Q: What does r2SCAN give for an O atom (bonded to 1 Ga and 3 Zn; 3.31 Å from the defect) at an O vacancy with one H 2.8 Å away (charge -1; as H on metal; the missing O was bonded to 2 Ga and 1 Zn; the metals nearest to the vacant site are Ga at 1.5 Å, Zn at 1.9 Å, Ga at 2.1 Å, Zn at 3.3 Å and Ga at 3.4 Å) in amorphous oxide of Ga and Zn in the atomic ratio 1:1 (remark: not checked against measurements; a learned potential made the glass; metals trap two of the electrons; without the cell's charged background, about 0.2 eV higher per unit of positive charge; with the core hole its sign may differ)?
A: The O 1s binding energy shift in the initial-state approximation, relative to the O mean in the pristine film is 0.05 eV and the O 1s binding energy shift without final-state effects, relative to the same atom in the absence of the defect is -0.14 eV.

Q: What does r2SCAN give for an O atom (neighbours Ga at 1.89 Å (which has 4 O), In at 2.08 Å (6 O), In at 2.12 Å (6 O); 3.74 Å from the defect) at interstitial H (charge -1; as H on metal; nearest metals Ga at 1.9 Å, Ga at 2.0 Å, In at 2.0 Å, Zn at 2.6 Å and In at 3.3 Å) in amorphous mixed oxide of indium, gallium and zinc in the atomic proportions 2:3:1 (remark: not checked against measurements; a learned potential made the glass; usually not the lowest form at this charge; without the cell's charged background, about 0.2 eV higher per unit of positive charge; with the core hole its sign may differ)?
A: The O 1s binding energy shift in the initial-state approximation, relative to the O mean in the pristine film is 0.08 eV and the O 1s binding energy shift without final-state effects, relative to the same atom in the absence of the defect is -0.35 eV.

Task: estimate the r2SCAN result for an O atom (bonded to 3 In and 1 Ga; 3.58 Å from the defect) at interstitial H (charge -1; as a hydroxyl; nearest metals Ga at 2.5 Å, In at 2.6 Å, In at 2.7 Å, Ga at 2.8 Å and In at 3.5 Å) in amorphous oxide of In and Ga in the atomic ratio 2:1 (remark: not checked against measurements; a learned potential made the glass; it may ionize in a larger cell; metals trap two of the electrons, and in HSE06 such forms are almost never as stable as charge +1; without the cell's charged background, about 0.2 eV higher per unit of positive charge; with the core hole its sign may differ).
Answer: O 1s binding energy shift in the initial-state approximation, relative to the O mean in the pristine film -0.14 eV and O 1s binding energy shift without final-state effects, relative to the same atom in the absence of the defect -0.71 eV

Task: estimate the r2SCAN result for an O atom (bonded to 1 In and 3 Ga; 2.80 Å from the defect) at an O vacancy with one H 2.8 Å away (charge -1; as H on metal; the missing O was bonded to 3 In; the metals nearest to the vacant site are In at 1.9 Å, In at 2.0 Å, In at 2.5 Å, In at 3.1 Å and In at 3.2 Å) in amorphous mixed oxide of indium, gallium and zinc in the atomic proportions 4:2:3 (remark: not checked against measurements; a learned potential made the glass; metals trap two of the electrons, and in HSE06 such forms are almost never as stable as charge +1; without the cell's charged background, about 0.2 eV higher per unit of positive charge; with the core hole its sign may differ).
Answer: O 1s binding energy shift in the initial-state approximation, relative to the O mean in the pristine film 0.44 eV and O 1s binding energy shift without final-state effects, relative to the same atom in the absence of the defect -0.30 eV

Task: estimate the r2SCAN result for an O atom (bonded to 1 In and 3 Ga; to 3 Ga without the defect; 3.57 Å from the defect) at an O vacancy (charge 0; the missing O was bonded to 1 In, 1 Ga and 1 Zn; nearest metals Zn at 2.1 Å, In at 2.3 Å, Ga at 2.5 Å, Ga at 2.6 Å and Zn at 3.2 Å) in amorphous mixed oxide of indium, gallium and zinc in the atomic proportions 3:2:1 (remark: not checked against measurements; a learned potential made the glass; with the core hole its sign may differ).
Answer: O 1s binding energy shift in the initial-state approximation, relative to the O mean in the pristine film 0.39 eV and O 1s binding energy shift without final-state effects, relative to the same atom in the absence of the defect 0.12 eV

Task: estimate the r2SCAN result for an O atom (bonded to 4 Zn; 2.71 Å from the defect) at an O vacancy with one H 2.8 Å away (charge -1; as H on metal; the missing O was bonded to 1 Ga and 2 Zn; the metals nearest to the vacant site are Zn at 1.5 Å, Ga at 1.6 Å, Zn at 1.9 Å, Zn at 3.2 Å and Zn at 3.5 Å) in amorphous oxide of Ga and Zn in the atomic ratio 1:5 (remark: not checked against measurements; a learned potential made the glass; metals trap two of the electrons, and in HSE06 such forms are almost never as stable as charge +1; without the cell's charged background, about 0.2 eV higher per unit of positive charge; with the core hole its sign may differ).
Answer: O 1s binding energy shift in the initial-state approximation, relative to the O mean in the pristine film -0.07 eV and O 1s binding energy shift without final-state effects, relative to the same atom in the absence of the defect -0.41 eV

Q: What does r2SCAN give for an O atom (bonded to 1 In and 3 Zn; 2.98 Å from the defect) at an O vacancy (charge +2; the missing O was bonded to 1 In and 3 Zn; nearest metals Zn at 2.1 Å, Zn at 2.1 Å, In at 2.5 Å, Zn at 2.8 Å and In at 3.3 Å) in amorphous oxide of In and Zn in the atomic ratio 1:3 (remark: not checked against measurements; a learned potential made the glass; without the cell's charged background, about 0.2 eV higher per unit of positive charge; with the core hole its sign may differ)?
A: The O 1s binding energy shift in the initial-state approximation, relative to the O mean in the pristine film is 0.41 eV and the O 1s binding energy shift without final-state effects, relative to the same atom in the absence of the defect is 0.24 eV.

Q: What does r2SCAN give for an O atom (of a hydroxyl; neighbours In at 2.34 Å (which has 6 O), In at 2.37 Å (6 O), In at 2.38 Å (5 O), In at 2.48 Å (6 O); H at 0.983 Å; 0.98 Å from the defect) at interstitial H (charge -1; as a hydroxyl; nearest metals In at 2.4 Å, In at 2.6 Å, In at 2.6 Å, In at 2.9 Å and In at 2.9 Å) in am-In₂O₃ (remark: not checked against measurements; a learned potential made the glass; it may ionize in a larger cell; metals trap two of the electrons, and in HSE06 such forms are almost never as stable as charge +1; includes a lasting rearrangement of the glass; without the cell's charged background, about 0.2 eV higher per unit of positive charge; with the core hole its sign may differ)?
A: The O 1s binding energy shift in the initial-state approximation, relative to the O mean in the pristine film is 0.59 eV and the O 1s binding energy shift without final-state effects, relative to the same atom in the absence of the defect is 0.52 eV.

Task: estimate the r2SCAN result for an O atom (bonded to 3 In; to 3 In and 1 Ga without the defect; 1.97 Å from the defect) at an O vacancy (charge +2; the missing O was bonded to 2 In and 1 Ga; nearest metals Ga at 2.1 Å, In at 2.2 Å, In at 2.3 Å, In at 3.2 Å and Zn at 3.3 Å) in amorphous mixed oxide of indium, gallium and zinc in the atomic proportions 3:1:1 (remark: not checked against measurements; a learned potential made the glass; includes a lasting rearrangement of the glass; without the cell's charged background, about 0.2 eV higher per unit of positive charge; with the core hole its sign may differ).
Answer: O 1s binding energy shift in the initial-state approximation, relative to the O mean in the pristine film -0.11 eV and O 1s binding energy shift without final-state effects, relative to the same atom in the absence of the defect -0.12 eV

Task: estimate the r2SCAN result for an O atom (bonded to 2 In and 2 Zn; 3.19 Å from the defect) at an O vacancy holding one H (charge -1; as H on metal; the missing O was bonded to 3 Zn; nearest metals Zn at 1.7 Å, Zn at 1.7 Å, Zn at 2.8 Å, Zn at 3.1 Å and In at 3.1 Å) in amorphous In-Zn oxide (In:Zn = 1:2) (remark: not checked against measurements; a learned potential made the glass; it may ionize in a larger cell; metals trap two of the electrons, and in HSE06 such forms are almost never as stable as charge +1; includes a lasting rearrangement of the glass; without the cell's charged background, about 0.2 eV higher per unit of positive charge; with the core hole its sign may differ).
Answer: O 1s binding energy shift in the initial-state approximation, relative to the O mean in the pristine film 0.03 eV and O 1s binding energy shift without final-state effects, relative to the same atom in the absence of the defect -0.26 eV

Task: estimate the r2SCAN result for an O atom (bonded to 2 In and 2 Zn; 2.29 Å from the defect) at an O vacancy (charge +2; the missing O was bonded to 4 Zn; nearest metals Zn at 2.3 Å, Zn at 2.4 Å, Zn at 2.4 Å, Zn at 3.3 Å and Zn at 3.4 Å) in amorphous InGaZnO4 (remark: not checked against measurements; a learned potential made the glass; without the cell's charged background, about 0.2 eV higher per unit of positive charge; with the core hole its sign may differ).
Answer: O 1s binding energy shift in the initial-state approximation, relative to the O mean in the pristine film 0.29 eV and O 1s binding energy shift without final-state effects, relative to the same atom in the absence of the defect 0.67 eV

Q: What does r2SCAN give for an O atom (bonded to 2 In and 2 Zn; 2.84 Å from the defect) at interstitial H (charge +1; as a hydroxyl; nearest metals In at 2.5 Å, Zn at 2.6 Å, In at 2.6 Å, Zn at 2.7 Å and Zn at 2.8 Å) in amorphous mixed oxide of indium, gallium and zinc in the atomic proportions 2:1:3 (remark: not checked against measurements; a learned potential made the glass; without the cell's charged background, about 0.2 eV higher per unit of positive charge; with the core hole its sign may differ)?
A: The O 1s binding energy shift in the initial-state approximation, relative to the O mean in the pristine film is 0.49 eV and the O 1s binding energy shift without final-state effects, relative to the same atom in the absence of the defect is 0.33 eV.

Q: What does r2SCAN give for an O atom (neighbours Ga at 1.88 Å (which has 4 O), Ga at 1.92 Å (3 O), Ga at 2.01 Å (5 O); 2.69 Å from the defect) at an O vacancy holding one H (charge -1; as H on metal; the missing O was bonded to 2 In and 1 Ga; nearest metals In at 1.9 Å, In at 1.9 Å, Ga at 1.9 Å, In at 3.3 Å and Ga at 3.5 Å) in amorphous oxide of In and Ga in the atomic ratio 1:2 (remark: not checked against measurements; a learned potential made the glass; metals trap two of the electrons, and in HSE06 such forms are almost never as stable as charge +1; without the cell's charged background, about 0.2 eV higher per unit of positive charge; with the core hole its sign may differ)?
A: The O 1s binding energy shift in the initial-state approximation, relative to the O mean in the pristine film is 0.21 eV and the O 1s binding energy shift without final-state effects, relative to the same atom in the absence of the defect is -0.55 eV.

Task: estimate the r2SCAN result for an O atom (bonded to 3 Ga; to 4 Ga without the defect; 2.35 Å from the defect) at interstitial H (charge -1; as H on metal; nearest metals Ga at 1.5 Å, Ga at 2.2 Å, Ga at 2.7 Å, Ga at 2.8 Å and Ga at 2.9 Å) in amorphous Ga2O3 (remark: not checked against measurements; a learned potential made the glass; usually not the lowest form at this charge; without the cell's charged background, about 0.2 eV higher per unit of positive charge; with the core hole its sign may differ).
Answer: O 1s binding energy shift in the initial-state approximation, relative to the O mean in the pristine film 0.45 eV and O 1s binding energy shift without final-state effects, relative to the same atom in the absence of the defect -0.03 eV

Q: What does r2SCAN give for an O atom (bonded to 2 In and 2 Zn; 3.34 Å from the defect) at interstitial H (charge -1; as H on metal; nearest metals Zn at 1.7 Å, In at 1.9 Å, Zn at 2.8 Å, Zn at 3.0 Å and Zn at 3.4 Å) in amorphous oxide of In and Zn in the atomic ratio 2:1 (remark: not checked against measurements; a learned potential made the glass; usually not the lowest form at this charge; includes a lasting rearrangement of the glass; without the cell's charged background, about 0.2 eV higher per unit of positive charge; with the core hole its sign may differ)?
A: The O 1s binding energy shift in the initial-state approximation, relative to the O mean in the pristine film is 0.12 eV and the O 1s binding energy shift without final-state effects, relative to the same atom in the absence of the defect is 0.35 eV.

Q: What does r2SCAN give for an O atom (bonded to 2 In and 1 Ga; 2.98 Å from the defect) at an O vacancy (charge 0; the missing O was bonded to 3 In and 1 Ga; nearest metals Ga at 1.7 Å, In at 1.9 Å, In at 2.4 Å, In at 2.9 Å and In at 3.5 Å) in amorphous mixed oxide of indium, gallium and zinc in the atomic proportions 10:1:1 (remark: not checked against measurements; a learned potential made the glass; with the core hole its sign may differ)?
A: The O 1s binding energy shift in the initial-state approximation, relative to the O mean in the pristine film is 0.01 eV and the O 1s binding energy shift without final-state effects, relative to the same atom in the absence of the defect is -0.02 eV.